[PBE0-D3(BJ)//ωB97X-D3(BJ)] gas-phase reaction Hf(CH₃O)Cl₃ + CH₃OH → Hf(CH₃O)₂Cl₂ + HCl (remark: the same calculation in ωB97M-V missed its lab check on activation energies; the saddle lies below the separated products): enthalpy of activation at 298 K (singlet pathway, from separated reactants) = 4.3 kJ mol⁻¹